DFT results

hybrid DFT (HSE06) predicts that mobile electrons in M'-terbium orthotantalate has a S at carrier concentration 1e+18 cm⁻³ and T = 300 K of -620 μV/K, a S at carrier concentration 1e+19 cm⁻³ and T = 300 K of -423 μV/K, a S at carrier concentration 1e+20 cm⁻³ and T = 300 K of -231 μV/K and a S at carrier concentration 1e+21 cm⁻³ and T = 300 K of -76 μV/K.
r2SCAN + spin-orbit coupling gives holes in LiH2AsO4 [Pna21] (remark: The holes are so heavy that they may hop rather than move in bands, which the calculation assumes) a S at carrier concentration 1e+18 cm⁻³ and T = 300 K of 807 μV/K, a S at carrier concentration 1e+19 cm⁻³ and T = 300 K of 609 μV/K, a S at carrier concentration 1e+20 cm⁻³ and T = 300 K of 410 μV/K and a S at carrier concentration 1e+21 cm⁻³ and T = 300 K of 215 μV/K.
r2SCAN + spin-orbit coupling gives positive charge carriers (holes) in Pb₂As₃O₆Br [P2₁/m] a S at carrier concentration 1e+18 cm⁻³ and T = 300 K of 662 μV/K, a S at carrier concentration 1e+19 cm⁻³ and T = 300 K of 464 μV/K, a S at carrier concentration 1e+20 cm⁻³ and T = 300 K of 266 μV/K and a S at carrier concentration 1e+21 cm⁻³ and T = 300 K of 73 μV/K.
r2SCAN + spin-orbit coupling gives mobile electrons in TiMg₃BaN₄ [Cm] a S at carrier concentration 1e+18 cm⁻³ and T = 300 K of -665 μV/K, a S at carrier concentration 1e+19 cm⁻³ and T = 300 K of -467 μV/K, a S at carrier concentration 1e+20 cm⁻³ and T = 300 K of -273 μV/K and a S at carrier concentration 1e+21 cm⁻³ and T = 300 K of -102 μV/K.
HSE06 + spin-orbit coupling predicts that mobile electrons in IrAsS₄ [C2/m] has a S at carrier concentration 1e+18 cm⁻³ and T = 300 K of -354 μV/K, a S at carrier concentration 1e+19 cm⁻³ and T = 300 K of -170 μV/K and a S at carrier concentration 1e+20 cm⁻³ and T = 300 K of -48 μV/K.
r2SCAN + spin-orbit coupling gives mobile electrons in Sn₄CaTe₅ [I4/mmm] (remark: The undoped crystal's own electrons and holes change the coefficient by 10 μV/K or more up to 10¹⁹ per cm³ at 600 K and up to 10²⁰ at 900 K, and the second set's often at heavier doping and lower temperature too. Those values, of which some even have their sign reversed, hang on the gap, and on giving electrons and holes the same relaxation time. r2SCAN usually makes a gap too narrow. HSE06 gives these bands a gap of 0.32 eV) a S at carrier concentration 1e+18 cm⁻³ and T = 300 K of -317 μV/K, a S at carrier concentration 1e+19 cm⁻³ and T = 300 K of -161 μV/K, a S at carrier concentration 1e+20 cm⁻³ and T = 300 K of -78 μV/K and a S at carrier concentration 1e+21 cm⁻³ and T = 300 K of -48 μV/K.
HSE06 + spin-orbit coupling gives electrons in Ca2SnS4 [Pnma] a S at carrier concentration 1e+18 cm⁻³ and T = 300 K of -572 μV/K, a S at carrier concentration 1e+19 cm⁻³ and T = 300 K of -376 μV/K, a S at carrier concentration 1e+20 cm⁻³ and T = 300 K of -189 μV/K and a S at carrier concentration 1e+21 cm⁻³ and T = 300 K of -41 μV/K.
HSE06 + spin-orbit coupling gives mobile electrons in MoSc₂O₆ [P4₂/mnm] a S at carrier concentration 1e+18 cm⁻³ and T = 300 K of -651 μV/K, a S at carrier concentration 1e+19 cm⁻³ and T = 300 K of -453 μV/K, a S at carrier concentration 1e+20 cm⁻³ and T = 300 K of -258 μV/K and a S at carrier concentration 1e+21 cm⁻³ and T = 300 K of -87 μV/K.
r2SCAN + spin-orbit coupling predicts that electrons in Rb3Nb(O2)4 [I-42m] has a S at carrier concentration 1e+18 cm⁻³ and T = 300 K of -614 μV/K, a S at carrier concentration 1e+19 cm⁻³ and T = 300 K of -416 μV/K, a S at carrier concentration 1e+20 cm⁻³ and T = 300 K of -225 μV/K and a S at carrier concentration 1e+21 cm⁻³ and T = 300 K of -72 μV/K.
HSE06 + spin-orbit coupling predicts that positive charge carriers (holes) in Li₂O (dilithium oxide) [Fm-3m] has a S at carrier concentration 1e+18 cm⁻³ and T = 300 K of 726 μV/K, a S at carrier concentration 1e+19 cm⁻³ and T = 300 K of 528 μV/K, a S at carrier concentration 1e+20 cm⁻³ and T = 300 K of 332 μV/K and a S at carrier concentration 1e+21 cm⁻³ and T = 300 K of 152 μV/K.
r2SCAN + spin-orbit coupling gives positive charge carriers (holes) in C₅H₁₂CuIN₂S [P-1] (remark: The holes are so heavy that they may hop rather than move in bands, which the calculation assumes) a S at carrier concentration 1e+18 cm⁻³ and T = 300 K of 683 μV/K, a S at carrier concentration 1e+19 cm⁻³ and T = 300 K of 484 μV/K, a S at carrier concentration 1e+20 cm⁻³ and T = 300 K of 290 μV/K and a S at carrier concentration 1e+21 cm⁻³ and T = 300 K of 125 μV/K.
HSE06 + spin-orbit coupling predicts that electrons in Ba2LuSbO6 [Fm-3m] has a S at carrier concentration 1e+18 cm⁻³ and T = 300 K of -361 μV/K, a S at carrier concentration 1e+19 cm⁻³ and T = 300 K of -175 μV/K and a S at carrier concentration 1e+20 cm⁻³ and T = 300 K of -50 μV/K.
HSE06 + spin-orbit coupling gives holes in open-framework Si (Si24) [Cmcm] a S at carrier concentration 1e+18 cm⁻³ and T = 300 K of 396 μV/K, a S at carrier concentration 1e+19 cm⁻³ and T = 300 K of 206 μV/K and a S at carrier concentration 1e+20 cm⁻³ and T = 300 K of 64 μV/K.
r2SCAN + spin-orbit coupling predicts that electrons in Ba2Ca3Bi4 [P21/c] (remark: The undoped crystal's own electrons and holes change the coefficient by 10 μV/K or more up to 10¹⁸ per cm³ at 300 K, up to 10²⁰ at 600 K and up to 10²⁰ at 900 K, and the second set's often at heavier doping and lower temperature too. Those values, of which some even have their sign reversed, hang on the gap, and on giving electrons and holes the same relaxation time. r2SCAN usually makes a gap too narrow. HSE06 gives these bands a gap of 0.31 eV) has a S at carrier concentration 1e+18 cm⁻³ and T = 300 K of -302 μV/K, a S at carrier concentration 1e+19 cm⁻³ and T = 300 K of -384 μV/K, a S at carrier concentration 1e+20 cm⁻³ and T = 300 K of -216 μV/K and a S at carrier concentration 1e+21 cm⁻³ and T = 300 K of -87 μV/K.
r2SCAN + spin-orbit coupling gives electrons in BaMoO4 [P21/m] (remark: The electrons are so heavy that they may hop rather than move in bands, which the calculation assumes) a S at carrier concentration 1e+18 cm⁻³ and T = 300 K of -803 μV/K, a S at carrier concentration 1e+19 cm⁻³ and T = 300 K of -605 μV/K, a S at carrier concentration 1e+20 cm⁻³ and T = 300 K of -407 μV/K and a S at carrier concentration 1e+21 cm⁻³ and T = 300 K of -210 μV/K.
r2SCAN + spin-orbit coupling gives mobile electrons in ordered Cd₀.₈Zn₀.₂Se [R3m] a S at carrier concentration 1e+18 cm⁻³ and T = 300 K of -209 μV/K and a S at carrier concentration 1e+19 cm⁻³ and T = 300 K of -70 μV/K.
r2SCAN + spin-orbit coupling predicts that holes in ErBi [Fm-3m] (remark: The undoped crystal's own electrons and holes change the coefficient by 10 μV/K or more up to 10²¹ per cm³ at 300 K, up to 10²¹ at 600 K and up to 10²¹ at 900 K, and the second set's often at heavier doping and lower temperature too. Those values, of which some even have their sign reversed, hang on the overlap, and on giving electrons and holes the same relaxation time. r2SCAN can close a real gap. In the DFT code and without spin-orbit coupling, HSE06 gives these bands no gap) has a S at carrier concentration 1e+18 cm⁻³ and T = 300 K of -6 μV/K, a S at carrier concentration 1e+19 cm⁻³ and T = 300 K of -6 μV/K, a S at carrier concentration 1e+20 cm⁻³ and T = 300 K of -6 μV/K and a S at carrier concentration 1e+21 cm⁻³ and T = 300 K of -1 μV/K.
r2SCAN + spin-orbit coupling gives mobile electrons in ZnCu₂O₄ [I4₁/amd] (remark: The undoped crystal's own electrons and holes change the coefficient by 10 μV/K or more up to 10¹⁹ per cm³ at 600 K and up to 10²⁰ at 900 K, and the second set's often at heavier doping and lower temperature too. Those values hang on the gap, and on giving electrons and holes the same relaxation time. r2SCAN usually makes a gap too narrow. HSE06 gives these bands a gap of 2.26 eV) a S at carrier concentration 1e+18 cm⁻³ and T = 300 K of -713 μV/K, a S at carrier concentration 1e+19 cm⁻³ and T = 300 K of -514 μV/K, a S at carrier concentration 1e+20 cm⁻³ and T = 300 K of -317 μV/K and a S at carrier concentration 1e+21 cm⁻³ and T = 300 K of -134 μV/K.
HSE06 + spin-orbit coupling predicts that mobile electrons in BiInNi₂Zr₂ [I-42d] has a S at carrier concentration 1e+18 cm⁻³ and T = 300 K of -524 μV/K, a S at carrier concentration 1e+19 cm⁻³ and T = 300 K of -328 μV/K, a S at carrier concentration 1e+20 cm⁻³ and T = 300 K of -150 μV/K and a S at carrier concentration 1e+21 cm⁻³ and T = 300 K of -35 μV/K.
r2SCAN + spin-orbit coupling gives mobile electrons in ErRbS₂ [R-3m] a S at carrier concentration 1e+18 cm⁻³ and T = 300 K of -529 μV/K, a S at carrier concentration 1e+19 cm⁻³ and T = 300 K of -332 μV/K, a S at carrier concentration 1e+20 cm⁻³ and T = 300 K of -151 μV/K and a S at carrier concentration 1e+21 cm⁻³ and T = 300 K of -41 μV/K.
r2SCAN + spin-orbit coupling predicts that positive charge carriers (holes) in TiLaNaO₄ [P4/nmm] (remark: The holes are so heavy that they may hop rather than move in bands, which the calculation assumes) has a S at carrier concentration 1e+18 cm⁻³ and T = 300 K of 800 μV/K, a S at carrier concentration 1e+19 cm⁻³ and T = 300 K of 602 μV/K, a S at carrier concentration 1e+20 cm⁻³ and T = 300 K of 404 μV/K and a S at carrier concentration 1e+21 cm⁻³ and T = 300 K of 205 μV/K.
r2SCAN + spin-orbit coupling gives mobile electrons in ordered MgTe₀.₇₅Se₀.₂₅ [P-4m2] a S at carrier concentration 1e+18 cm⁻³ and T = 300 K of -317 μV/K, a S at carrier concentration 1e+19 cm⁻³ and T = 300 K of -139 μV/K and a S at carrier concentration 1e+20 cm⁻³ and T = 300 K of -41 μV/K.
HSE06 + spin-orbit coupling predicts that holes in Na2CdSnS4 [I-4] has a S at carrier concentration 1e+18 cm⁻³ and T = 300 K of 483 μV/K, a S at carrier concentration 1e+19 cm⁻³ and T = 300 K of 290 μV/K, a S at carrier concentration 1e+20 cm⁻³ and T = 300 K of 129 μV/K and a S at carrier concentration 1e+21 cm⁻³ and T = 300 K of 69 μV/K.
r2SCAN + spin-orbit coupling gives positive charge carriers (holes) in CrY₂O₆ [C2/c] a S at carrier concentration 1e+18 cm⁻³ and T = 300 K of 763 μV/K, a S at carrier concentration 1e+19 cm⁻³ and T = 300 K of 565 μV/K, a S at carrier concentration 1e+20 cm⁻³ and T = 300 K of 368 μV/K and a S at carrier concentration 1e+21 cm⁻³ and T = 300 K of 181 μV/K.
HSE06 + spin-orbit coupling gives mobile electrons in CeNa₈Si₆O₁₈ [R-3m] (remark: The electrons are so heavy that they may hop rather than move in bands, which the calculation assumes) a S at carrier concentration 1e+18 cm⁻³ and T = 300 K of -789 μV/K, a S at carrier concentration 1e+19 cm⁻³ and T = 300 K of -591 μV/K, a S at carrier concentration 1e+20 cm⁻³ and T = 300 K of -393 μV/K and a S at carrier concentration 1e+21 cm⁻³ and T = 300 K of -205 μV/K.
r2SCAN + spin-orbit coupling predicts that positive charge carriers (holes) in Rh₂TeO₆ [P4₂/mnm] (remark: The undoped crystal's own electrons and holes change the coefficient by 10 μV/K or more up to 10²⁰ per cm³ at 300 K, up to 10²¹ at 600 K and up to 10²¹ at 900 K, and the second set's often at heavier doping and lower temperature too. Those values, of which some even have their sign reversed, hang on the gap, and on giving electrons and holes the same relaxation time. r2SCAN usually makes a gap too narrow. HSE06 gives these bands a gap of 1.51 eV) has a S at carrier concentration 1e+18 cm⁻³ and T = 300 K of -190 μV/K, a S at carrier concentration 1e+19 cm⁻³ and T = 300 K of -153 μV/K, a S at carrier concentration 1e+20 cm⁻³ and T = 300 K of 167 μV/K and a S at carrier concentration 1e+21 cm⁻³ and T = 300 K of 146 μV/K.
HSE06 + spin-orbit coupling gives positive charge carriers (holes) in β-cobalt(III) oxyhydroxide a S at carrier concentration 1e+18 cm⁻³ and T = 300 K of 750 μV/K, a S at carrier concentration 1e+19 cm⁻³ and T = 300 K of 552 μV/K, a S at carrier concentration 1e+20 cm⁻³ and T = 300 K of 353 μV/K and a S at carrier concentration 1e+21 cm⁻³ and T = 300 K of 157 μV/K.
r2SCAN + spin-orbit coupling gives holes in BaAg2O4 [I41/a] (remark: The undoped crystal's own electrons and holes change the coefficient by 10 μV/K or more up to 10¹⁹ per cm³ at 900 K, and the second set's often at heavier doping and lower temperature too. Those values hang on the gap, and on giving electrons and holes the same relaxation time. r2SCAN usually makes a gap too narrow. HSE06 gives these bands a gap of 2.45 eV; The holes are so heavy that they may hop rather than move in bands, which the calculation assumes) a S at carrier concentration 1e+18 cm⁻³ and T = 300 K of 801 μV/K, a S at carrier concentration 1e+19 cm⁻³ and T = 300 K of 603 μV/K, a S at carrier concentration 1e+20 cm⁻³ and T = 300 K of 405 μV/K and a S at carrier concentration 1e+21 cm⁻³ and T = 300 K of 212 μV/K.
HSE06 + spin-orbit coupling predicts that holes in SrPdPt2O6 [Cmmm] has a S at carrier concentration 1e+18 cm⁻³ and T = 300 K of 698 μV/K, a S at carrier concentration 1e+19 cm⁻³ and T = 300 K of 500 μV/K, a S at carrier concentration 1e+20 cm⁻³ and T = 300 K of 303 μV/K and a S at carrier concentration 1e+21 cm⁻³ and T = 300 K of 114 μV/K.
HSE06 + spin-orbit coupling predicts that mobile electrons in ZnBaAs₂O₇ [P2₁/c] has a S at carrier concentration 1e+18 cm⁻³ and T = 300 K of -388 μV/K, a S at carrier concentration 1e+19 cm⁻³ and T = 300 K of -198 μV/K and a S at carrier concentration 1e+20 cm⁻³ and T = 300 K of -62 μV/K.
r2SCAN + spin-orbit coupling predicts that mobile electrons in Al₂MgGeN₄ [I-42m] has a S at carrier concentration 1e+18 cm⁻³ and T = 300 K of -364 μV/K, a S at carrier concentration 1e+19 cm⁻³ and T = 300 K of -182 μV/K, a S at carrier concentration 1e+20 cm⁻³ and T = 300 K of -96 μV/K and a S at carrier concentration 1e+21 cm⁻³ and T = 300 K of -31 μV/K.
r2SCAN + spin-orbit coupling predicts that mobile electrons in OsSc₃C₄ [C2/m] (remark: The undoped crystal's own electrons and holes change the coefficient by 10 μV/K or more up to 10²¹ per cm³ at 300 K, up to 10²¹ at 600 K and up to 10²¹ at 900 K, and the second set's often at heavier doping and lower temperature too. Those values, of which some even have their sign reversed, hang on the overlap, and on giving electrons and holes the same relaxation time. r2SCAN can close a real gap. HSE06 gives these bands no gap) has a S at carrier concentration 1e+18 cm⁻³ and T = 300 K of 15 μV/K, a S at carrier concentration 1e+19 cm⁻³ and T = 300 K of 15 μV/K, a S at carrier concentration 1e+20 cm⁻³ and T = 300 K of 15 μV/K and a S at carrier concentration 1e+21 cm⁻³ and T = 300 K of 13 μV/K.